Simulation summary

formula, case, functional, remark, result
amorphous Ga-Zn mixed oxide with a molar Ga-to-Zn ratio of 1:5, "Zn atom (bonded to 4 O; 3.18 Å from the defect) at interstitial H (charge -1; as H on metal; nearest metals Zn at 1.6 Å, Zn at 1.7 Å, Zn at 2.8 Å, Zn at 3.1 Å and Zn at 3.2 Å)", LAK on r2SCAN geometries, such values missed their lab check; a learned potential made the glass; usually not the lowest form at this charge; includes a lasting rearrangement of the glass, ⁶⁷Zn C_Q -20.2 MHz
amorphous In-Ga-Zn oxide (In:Ga:Zn = 1:3:2), "Zn atom (bonded to 4 O; 3.44 Å from the defect) at an O vacancy holding two H (charge 0; as two H on metals; the missing O was bonded to 2 Ga and 2 Zn; nearest metals Zn at 1.9 Å, Ga at 2.0 Å, Ga at 2.1 Å, Zn at 2.4 Å and Zn at 3.4 Å)", LAK on r2SCAN geometries, such values missed their lab check; a learned potential made the glass, ⁶⁷Zn C_Q 27.9 MHz
amorphous In-Zn mixed oxide with a molar In-to-Zn ratio of 1:3, "Zn atom (bonded to 4 O; 3.45 Å from the defect) at an O vacancy (charge 0; the missing O was bonded to 2 In and 1 Zn; nearest metals Zn at 1.2 Å, In at 1.9 Å, In at 2.1 Å, Zn at 3.2 Å and Zn at 3.4 Å)", r²SCAN, such values missed their lab check; a learned potential made the glass, ⁶⁷Zn C_Q 12.3 MHz; η (EFG) 0.73
amorphous In-Zn oxide (In:Zn = 1:2), "Zn atom (bonded to 4 O; 3.44 Å from the defect) at interstitial H (charge -1; as a hydroxyl; nearest metals Zn at 2.3 Å, Zn at 2.4 Å, In at 2.8 Å, Zn at 3.0 Å and In at 3.0 Å)", r²SCAN, "such values missed their lab check; a learned potential made the glass; it may ionize in a larger cell; metals trap two of the electrons, and in HSE06 such forms are almost never as stable as charge +1", ⁶⁷Zn C_Q 23.4 MHz; η (EFG) 0.85
a-InGaZnO (In:Ga:Zn = 2:1:3), "Zn atom (bonded to 4 O at 1.90 to 2.05 Å), melt-quench model no. 7, without defects", r2SCAN with semicore states, such values missed their lab check; a learned potential made the glass, ⁶⁷Zn C_Q -19.8 MHz
amorphous Ga-Zn mixed oxide with a molar Ga-to-Zn ratio of 1:1, "Zn atom (bonded to 4 O; 3.91 Å from the defect) at an O vacancy holding one H (charge +1; as H on metal; the missing O was bonded to 2 Ga and 1 Zn; nearest metals Ga at 1.8 Å, Zn at 2.0 Å, Ga at 2.8 Å, Ga at 3.5 Å and Ga at 3.6 Å)", r²SCAN, "such values missed their lab check; a learned potential made the glass; the sign means little, as η is near 1", ⁶⁷Zn C_Q -16.1 MHz; η (EFG) 0.99
a-InGaZnO (In:Ga:Zn = 1:3:6), "Zn atom (with a share of the trapped electrons; neighbours O at 1.93 and 1.98 Å; nearest metal Zn at 2.47 Å; 1.63 Å from the defect) at an O vacancy with one H 4.2 Å away (charge -1; as H on metal; the missing O was bonded to 1 Ga and 3 Zn; the metals nearest to the vacant site are Zn at 1.4 Å, Zn at 1.4 Å, Zn at 1.6 Å, Zn at 3.4 Å and Zn at 3.4 Å)", r²SCAN, "such values missed their lab check; a learned potential made the glass; metals trap two of the electrons, and in HSE06 such forms are almost never as stable as charge +1", ⁶⁷Zn C_Q 44.8 MHz; η (EFG) 0.34
amorphous Ga-Zn oxide (Ga:Zn = 1:2), "Zn atom (bonded to 4 O; 3.17 Å from the defect) at an O vacancy (charge +2; the missing O was bonded to 1 Ga and 3 Zn; nearest metals Ga at 2.1 Å, Zn at 2.3 Å, Zn at 2.4 Å, Zn at 2.5 Å and Zn at 3.2 Å)", LAK on r2SCAN geometries, such values missed their lab check; a learned potential made the glass, ⁶⁷Zn C_Q -17.0 MHz